Computed values

## gas-phase electron-impact dissociative ionization e + Ti(NH2)4 → Ti(NH2)3⁺ + NH2 + 2e
CCSD(T)//ωB97X-D3(BJ) results
remark: not checked against measurements
reaction threshold energy from thermochemistry at 0 K: 10.18 eV

## anatase-type TiO2 with Zr occupying 1 of the Ti sites in 16 formula units, P-4m2 structure at its equilibrium lattice parameters
r2SCAN+rVV10 results
remark: not checked against measurements
ECoN(Zr): 5.9
maximum deviation of zirconium from its ideal crystallographic position: 0.00 Å
maximum deviation of oxygen from its ideal crystallographic position: 0.12 Å

## clean W(110), reaction [S]* + Mo(PhEt)2 → [S]Mo(PhEt)* + PhEt (Mo(PhEt)2 = bis(ethylbenzene)molybdenum) at a full inhibitor layer of butanethiol (bound by BuSH → C4H9* + S* + ½ H2; 2.7 per nm²), supercell area 1.48 nm², p_gas = 10 Pa
transition-state theory on rev-vdW-DF2//r2SCAN+rVV10 results
remark: not checked against measurements; from a constrained structure, not a true saddle; with estimated vibrations
log10 of the forward rate constant from the adsorbed state (s⁻¹) at 250 °C: -9.6

## α-cristobalite SiO2(101) with 4.9 Si-H per nm², band of the bend of SiH bonded to three O (mixed with the motion of the slab's own bonds; 16 modes per cell), in-plane cell area of 1.6 nm²
rev-vdW-DF2 results
remark: such values missed their lab check in r2SCAN+rVV10
harmonic freq. (intensity-weighted avg.): 820 cm-1

## low-density amorphous InGaZnO4 (5.53 g/cm³), Ga atom (neighbours O at 1.82, 1.84 and 1.88 Å; nearest metal In at 3.09 Å; 1.93 Å from the defect) with the most spin in its sphere at an O vacancy (charge +1; the missing O was bonded to 2 In and 2 Ga; nearest metals Ga at 1.9 Å, In at 2.1 Å, Ga at 2.5 Å, In at 2.6 Å and Ga at 3.4 Å)
HSE06 on r2SCAN geometries results
remark: not checked against measurements; a learned potential made the glass; this method's Ga and In couplings were 30 to 70% too small in two measured radicals; the isotropic part lacks core polarization; this form is never the stable one in HSE06
⁶⁹Ga Fermi-contact hyperfine constant: 1503 MHz
gallium-69 principal hyperfine value of least magnitude: 1439 MHz
⁶⁹Ga hyperfine principal value (intermediate in magnitude): 1440 MHz
largest-magnitude principal value of the ⁶⁹Ga hyperfine tensor: 1632 MHz

## O_i in a-In-Ga-Zn-O (In:Ga:Zn = 3:2:1), site that at defect charge 0 hosts a peroxo group, with two O–In bonds of 2.12 and 2.18 Å from one O and two of 2.19 and 2.25 Å from the other
HSE06 (relaxed in HSE06) results
remark: a learned potential made the glass; not checked against measurements, and a related check on crystals missed; one site in one model; includes a lasting rearrangement of the glass
(-1/0) CTL below the CBM: 0.27 eV
(-2/-1) CTL below the CBM: 1.00 eV
(-1/0) CTL above the VBM: 2.16 eV
(-2/-1) CTL above the VBM: 1.43 eV

## HfSi2 (hafnium disilicide) (#63), interstitial hafnium (Hf_i)
RPBE + dilute-defect thermodynamics results
remark: not checked against measurements
E_f,eff (low T, stoichiometric composition): 5.99 eV

## freestanding HfO2 membrane with (011) faces and 8 cation layers, derived from the polar oIII polymorph (Pca2_1), polar axis: c, positive face: 1 × (O → N) per cell, negative face: 1 × (O → F) per cell, cell area: 37 Å²
r2SCAN+rVV10 results
remark: not checked against measurements
cation-plane spacing d(1–2), numbered inwards from the face at the positive end of the polarisation: 1.272 Å
cation-plane spacing d(2–3), numbered inwards from the face at the positive end of the polarisation: 2.001 Å
cation-plane spacing d(3–4), numbered inwards from the face at the positive end of the polarisation: 1.716 Å
cation-plane spacing d(4–5), numbered inwards from the face at the positive end of the polarisation: 1.823 Å
cation-plane spacing d(5–6), numbered inwards from the face at the positive end of the polarisation: 1.740 Å
cation-plane spacing d(6–7), numbered inwards from the face at the positive end of the polarisation: 1.860 Å

## isolated system of one neutral silicon atom and one neutral tellurium atom, lowest-lying state found, classical elastic scattering, repulsive part of the interaction, vs. relative kinetic energy
scalar-relativistic PBE0 results
remark: not checked against measurements
diffusion cross section at 100 eV: 4.16 Å²
diffusion cross section at 300 eV: 2.45 Å²
diffusion cross section at 1000 eV: 1.26 Å²
diffusion cross section at 3000 eV: 0.597 Å²

## near-interface interstitial H atom in the pseudomorphic Al0.25Ga0.75As-on-GaAs(001) stack, 5.6 Å into the Al0.25Ga0.75As from interface 1, bonded to 1 As + 1 Ga at charge +1, bonded to 1 Al at charge -1
hybrid DFT (HSE06) results
remark: one site in one model; this method missed its lab check; includes rebonding
ΔQ = (Σ m_i ΔR_i²)^½ between charge states +1 and -1: 9.0 amu^½ Å

## clean α-Al2O3(0001) slab, C atom (in C3H8N; bonded to 2 H, N and C) of the adsorbed product of the step Hf(NEtMe)4 → Hf(NEtMe)3* + NEtMe*, adsorption density 0.73 nm⁻²
r2SCAN on r2SCAN+rVV10 geometries results
remark: the product may have lower forms
initial-state Bader charge of C (no core hole): 0.43 e
net Bader charge of the core-ionized carbon atom, core-hole charge included: -0.71 e
number of electrons gained by the adsorbate on core-hole formation from Bader analysis, which overestimates the charge transfer: 0.11

## polar Pca2₁ Hf0.5Zr0.5O2 containing Yb on 18.8% of cation sites together with compensating O-site vacancies on 4.69% of O sites, fully relaxed, single Hf13Zr13Yb6O61 SQS
DFT (LDA) results
remark: the polar phase is strongly distorted
direction-averaged clamped-strain static permittivity: 26.8
static dielectric constant along the long a axis at fixed strain: 21.3
static dielectric constant along b at fixed strain: 25.1
low-frequency dielectric constant along [001], the polar axis, at constant strain: 34.0

## acetylacetone (enol) adsorbed on hydroxylated rutile SnO2(110), with 4.7 terminal OH and 4.7 bridging OH per nm², coverage 0.78 per nm², intact
HSE06-D3//r2SCAN+rVV10 results
remark: not checked against measurements; depends on the slab's thickness
E_ads (negative for stable adsorption): -0.79 eV

## cubic scandium(III) oxide
rev-vdW-DF2 results
maximum phonon frequency without LO-TO splitting: 651 cm-1
zero-point vibrational energy: 0.068 eV/atom
molar vibrational entropy at 298 K (per mole of formula units): 83.6 J/(mol K)

## gas-phase dissociative ionization e⁻ + MoCp → Mo⁺ + Cp + 2 e⁻
PBE0-D3(BJ)//ωB97X-D3(BJ) results
remark: not checked against measurements
reaction threshold energy from thermochemistry at 0 K: 9.40 eV

## Be-doped m-Hf0.5Zr0.5O2 (P21/c), 3.12 cat% Be, with 1.56% compensating O vacancies, Zr16Hf15BeO63 SQS supercell, one configuration, matched to the polar phase's (111) plane at +2% biaxial strain, own lowest-energy orientation
r2SCAN+rVV10 results
remark: not checked against measurements
direction-averaged clamped-strain static permittivity: 19.6
static ε^S_33 in the film frame, long axis at ~55° and twofold axis at ~55° to the film normal, normal within the obtuse monoclinic angle: 19.8
ε_∞ (mean): 4.80
smallest principal static relative permittivity, strain-clamped: 17.2
middle principal static relative permittivity at fixed strain: 20.2
largest principal static ε_r at constant strain: 21.3

## a-SiO2 (1 OH per 6 Si, Si36O75H6 supercell), reaction Si-OH + HCl → Si-Cl + H2O of one molecule with one Si-OH bond, attack at Si in 4-fold O coordination, leaving O attached to 1 H and 1 Si with a bond angle of 118°, at one 1.62 Å bond selected for a low-energy TS
rev-vdW-DF2 on r2SCAN+rVV10 geometries results
remark: the same calculation in r2SCAN+rVV10 missed its lab check on reaction energies; the glass is a bond-switching model
reaction energy E_rxn (w.r.t. the isolated molecule and bare glass, by-product outgassed, negative if downhill): 0.10 eV

## F/Si(100) at a coverage of 3.4 nm⁻² (substrate initially bare with p(2×2) buckled dimers), recoil ejection of SiF from the surface, entire SiF fragment knocked perpendicularly away from the surface, initially held by 3 Si–Si bonds with its Si atom 1.52 Å lower than the highest atom, lateral cell area 1.18 nm², 0 K
r2SCAN molecular dynamics results
remark: not checked against measurements
estimated outward kinetic energy E_k retained by SiF after ejection by a recoil of 8.549 eV: 0.08 eV
estimated outward kinetic energy E_k retained by SiF after ejection by a recoil of 9.019 eV: 0.61 eV

## a Ga dangling bond (backed by three N) with Si in place of the Ga near the interface of Al2SiO5 on GaN(0001), 0.8 Å into the GaN from interface 1, the Ga face, (0001), of GaN against Al2SiO5
DFT (r2SCAN) results
remark: one site in one model; shallow levels aren't counted
charge state with minimum formation energy at the GaN VBM: 2 e
most stable defect charge when the Fermi energy is at the bottom of the GaN conduction band: 0.00 e

## clean Ru(0001), reaction Ta(NMe2)5 → C10H29N5Ta* + H* (by C-H scission; Ta(NMe2)5 = pentakis(dimethylamido)tantalum) at a full inhibitor layer of (dimethylamino)trimethylsilane (bound by SiMe3(NMe2) → SiC5H14N* + ½ H2; 1.9 per nm²), A = 1.57 nm² per cell
rev-vdW-DF2//r2SCAN+rVV10 results
remark: not checked against measurements; an unconfirmed saddle; the inhibitors move aside, over an unknown barrier
saddle-point energy relative to the isolated reactants: 0.31 eV
surface reaction barrier starting from the adsorbed state: 0.85 eV
shift of the transition-state energy by the inhibitor, inhibited less uninhibited surface, each at its best site: 1.77 eV

## Mo5Si3 (I4/mcm), jump of one host Mo atom into a neighboring Mo vacancy, 2.72 Å jump with fractional vector 0.2, -0.2, 0, from the 16k Mo site to an equivalent one
DFT (r2SCAN) results
remark: not checked against measurements
energy barrier E_b: 2.38 eV

## Mo self-diffusion along the metastable form of the coincidence interface of Mo(110) with two sheets of graphene, matched at 16:22 surface cells, rotated by 6.2°, graphene strained by -0.1% and -2.6%
RPBE+D4 results
remark: the same calculation in r2SCAN missed its lab check; an idealized interface; its dispersion energy is unsure; the clean interface may be only metastable
vacancy formation energy of Mo: 0.92 eV
formation energy of the Mo self-interstitial atom (SIA): 3.15 eV

## gaseous InCl2(OPh), name: dichloro(phenoxo)indium
ωB97X-D3(BJ) results
r(In-Cl) (center to ligand): 2.283 Å
d(In–O): 1.966 Å
∠Cl–In–Cl: 121 °
min ∠Cl-In-O: 116 °
largest Cl–In–O bond angle: 123 °

## ZrC (zirconium monocarbide) (#225), interstitial ruthenium (Ru_i)
DFT (r2SCAN) results
remark: not checked against measurements
impurity formation energy of Ru with μ_Ru = E_bulk(Ru): 7.47 eV

## wurtzite AlN with Zr on 18.8% of the cation sites and compensating vacancies on 6.25% of the cation sites, stress-free, one quasi-random Al36Zr9N48 cell
DFT (r2SCAN) results
remark: the same calculation in r2SCAN+rVV10 missed its lab check
square of the thickness-mode electromechanical coupling factor k_t: 8.4 %

## hafnium-doped SnO2 (space group P42/mnm) with 6.25% of the tin substituted (1.7×10²¹ dopant atoms/cm³), periodically doped with neutral impurities, r2SCAN cell parameters from before doping, excluding SOC
HSE06 on r2SCAN geometries results
remark: not checked against measurements
electron–dopant coupling strength (RMS matrix element × cell volume, Δk = 0.82 Å⁻¹, 1.90 eV from the CB edge): 49 eV Å³

## unpassivated germanium (100) in the p(2×2) tilted-dimer structure, C atom (in CH3AlCl; bonded to 3 H and Al) of reacted AlMe2Cl (split into CH3AlCl (on Ge) and CH3 (on Ge)), adsorption density 0.78 nm⁻²
r2SCAN ΔSCF on r2SCAN+rVV10 geometries results
remark: not checked against measurements; other products may be lower
C 1s core-level shift (CLS) referenced to C coordinated by 3 H and Al in the free AlMe2Cl molecule: -2.15 eV
initial-state part of the C 1s shift (relative to C bonded to 3 H and Al in gaseous AlMe2Cl): -0.17 eV
final-state (screening) part of the C 1s shift (relative to C bonded to 3 H and Al in gaseous AlMe2Cl): -1.98 eV

## hydroxylated anatase TiO2(001) at a terminal OH coverage of 4.7 nm⁻², N atom (in C6H18N3Ti; bonded to 2 C and Ti; one of 3 alike) of the adsorbed product of the step O-H* + Ti(NMe2)4 → O-Ti(NMe2)3* + HNMe2, adsorption density 0.78 nm⁻²
PBEsol ΔSCF on r2SCAN+rVV10 geometries results
remark: its lab check passed, but had no case like this; the real surface's full reconstruction is left out; the product may have lower forms
N 1s binding energy (referenced to the vacuum level of the adsorbate-free surface, calibrated to one measured line): 403.23 eV

## vapor-phase conversion of [Ni(tmeda)Cl2] and AlH(CH3)2 into [NiH(tmeda)Cl] and Al(CH3)2Cl via exchange of ligands, tmeda: tetramethylethylenediamine
ωB97X-D3(BJ) results
remark: a ground state's spin is unsure
new Ni–H bond length in the first product: 1.56 Å
Ni-H Mayer BO (bond formed, product 1): 0.90
q_Hirshfeld(Ni) in product 1: 0.18 e

## Rh(O2CH)2(g) dissociating to Rh(O2CH)(g) and O2CH(g)
PBE0-D3(BJ)//ωB97X-D3(BJ) results
remark: not checked against measurements
bond strength (BDE, 0 K): 3.84 eV

## initially bare Si0.5Ge0.5(100), with buckled dimers (p(2×2)), after adsorbing 0.8 HCl per nm², reaction HCl(g) → HCl(surface, split or whole), surface area of 1.23 nm² per cell
HSE06//r2SCAN+rVV10 results
remark: r2SCAN+rVV10 missed its lab check on metals; one random arrangement of the alloy
cumulative average reaction energy up to this coverage, starting from zero: -2.26 eV

## the gas-phase dissociative electron attachment e⁻ + AsS → As⁻ + S
PBE0-D3(BJ)//ωB97X-D3(BJ) results
remark: not checked against measurements
reaction threshold energy from thermochemistry at 0 K: 3.21 eV